According to r²SCAN, an O atom (bonded to 1 Ga and 2 Zn; to 1 Ga and 3 Zn without the defect; 3.02 Å from the defect) at an O vacancy holding one H (charge +1; as H on metal; the missing O was bonded to 1 Ga and 3 Zn; nearest metals Ga at 1.9 Å, Zn at 2.1 Å, Zn at 2.7 Å, Zn at 3.3 Å and Zn at 3.4 Å) in InGaZnO₄ (amorphous, low density, 5.53 g/cm³) (remark: such values missed their lab check; a learned potential made the glass) has a ¹⁷O quadrupole coupling constant (C_Q) of 3.66 MHz and a quadrupole asymmetry parameter η of 0.12.